DFT results

* gaseous TiCl2(NH3)⁺, doublet, cation of: amminedichlorotitanium: ωB97X-D3(BJ) zero-point vibrational energy 1.134 eV, harmonic frequency of the softest vibrational mode 76 cm^-1, maximum harmonic vibrational wavenumber 3538 cm^-1
* gaseous CHCl⁺, doublet, cation of: chloromethylene: ωB97X-D3(BJ) zero-point vibrational energy 0.321 eV